First-principles data

B4N3P(010) surface (space group #8), film 5.4 angstroms in thickness / DFT-PBEsol / electron affinity: 3.17 eV
stishovite (silica) (space group #136), (110)-oriented surface, film 11.8 angstroms in thickness / WC / electron affinity: 4.04 eV; vs experimental value: SiO2 (amorphous): electron affinity = 0.9 eV (300 K, approximate)